When Zn<sub>2</sub>PtY<sub>3</sub> (P4/mmm, No. 123) is calculated with DFT-PBEsol, the mean atomic volume is 21.3 Å³/atom.
When In<sub>3</sub>BP<sub>3</sub>As (R3m, No. 160) is calculated with DFT-HSE06, the mean atomic volume is 22.8 Å³/atom.
When AgSbSe<sub>3</sub> (Cmcm, No. 63) is calculated with mBEEF, the mean atomic volume is 25.6 Å³/atom.
We ran DFT (LDA) on MgSbS<sub>2</sub>I (C2/m, No. 12) and found that its mean atomic volume is 23.6 Å³/atom.
We ran DFT-r2SCAN on AlCu<sub>2</sub>Ba (R-3m, No. 166) and found that its mean atomic volume is 23.0 Å³/atom.
When AuZr<sub>4</sub>Ge (I422, No. 97) is calculated with DFT-PBEsol, the mean atomic volume is 20.0 Å³/atom.
We ran DFT-r2SCAN on Ag<sub>2</sub>SrSe<sub>2</sub> (P-3m1, No. 164) and found that its mean atomic volume is 24.8 Å³/atom.
We ran DFT-PBEsol on Ge<sub>2</sub>Si (Imma, No. 74) and found that its mean atomic volume is 21.8 Å³/atom.